Simulation summary

With rev-vdW-DF2//r2SCAN+rVV10, we obtain for the reaction AlMe2(OiPr) → AlMe(OiPr)* + Me* (AlMe2(OiPr) = isopropoxodimethylaluminium) at a full inhibitor layer of bis(dimethylamino)dimethylsilane (bound by SiMe2(NMe2)2 → SiC4H12N* + C2H6N*; 1.3 per nm²) on pristine W(110) (1.48 nm² of surface per supercell) (remark: not checked against measurements; from a constrained structure, not a true saddle; the inhibitors move aside, over an unknown barrier; the top may be a constrained point on the way into the layer) an ETS relative to the separated reactants of 1.15 eV and a ΔE‡ shift of the TS level by the inhibitor (inhibited − uninhibited, best site on each) of 3.70 eV.

Calculations on the reaction O-H* + RuCp2 → O-Ru(C5H5)* + CpH (RuCp2 = bis(cyclopentadienyl)ruthenium) at a full inhibitor layer of bis(dimethylamino)dimethylsilane (bound by SiMe2(NMe2)2 + H* → SiC4H12N* + C2H7N; 2.1 per nm²), less one molecule per cell, on a-SiO2 with a surface OH coverage of 4.1 per nm² (1.45 nm² of surface per supercell) with optB88-vdW//r2SCAN+rVV10 (remark: not checked against measurements; one patch of a glass that a learned potential made; the reference layer relaxed to a lower form; the slab has a lower form) yield an ETS relative to the separated reactants of 1.28 eV, an activation energy from the adsorbed state of 2.23 eV, a ΔE‡ shift of the TS level by the inhibitor (inhibited − uninhibited, best site on each) of 1.03 eV, a ΔE_rxn (separated reactants → adsorbed products) of 0.45 eV and an energy of the separated products relative to the separated reactants of 1.75 eV.

With rev-vdW-DF2//r2SCAN+rVV10, we obtain for the reaction Hf(NMe2)4 → HfC8H24N4(H)* (in which the surface's O-H bond parts, with what it took from the surface in brackets; Hf(NMe2)4 = tetrakis(dimethylamido)hafnium) at a full inhibitor layer of 1,3-dimethylimidazol-2-ylidene (bound by IMe + H* → C5H9N2*; 0.8 per nm²) on amorphous HfO2 with 6.7 OH per nm² (1.19 nm² cell) (remark: not checked against measurements; one patch of a glass that a learned potential made) an ETS relative to the separated reactants of -1.11 eV and a ΔE‡ shift of the TS level by the inhibitor (inhibited − uninhibited, best site on each) of 0.77 eV.

Calculations on the reaction AcOH → OAc* + H* (by O-H scission; AcOH = acetic acid) on a-Al2O3 with a surface OH coverage of 7.2 per nm² (1.11 nm² of surface per supercell) with optB88-vdW//r2SCAN+rVV10 (remark: r2SCAN+rVV10 missed its lab check on barriers; one patch of a glass that a learned potential made; the slab has a lower form) yield an ETS relative to the separated reactants of -1.09 eV.

With ωB97M-V//r2SCAN+rVV10 with a CCSD(T) cluster correction, we obtain for the reaction O-H* + butanal → O-(butanal·H)* on β-Si3N4(0001) surface with OH and NH densities of 6.0 and 6.0 nm⁻², respectively (1.50 nm² of surface per supercell) (remark: r2SCAN+rVV10 missed its lab check on barriers; an unconfirmed saddle; the slab has a lower form) an ETS relative to the separated reactants of 0.12 eV.

With optB88-vdW//r2SCAN+rVV10, we obtain for the reaction [C3H7O]* + HfCl4 → Cl* + [C3H7O]HfCl3* at a full inhibitor layer of isopropanol (bound by iPrOH → C3H7O* + ½ H2; 3.8 per nm²), less one molecule per cell, on pristine Ru(0001) (1.57 nm² of surface per supercell) (remark: not checked against measurements; a higher saddle may lie on the way; an unconfirmed saddle) an ETS relative to the separated reactants of -2.79 eV and an activation energy from the adsorbed state of 0.22 eV.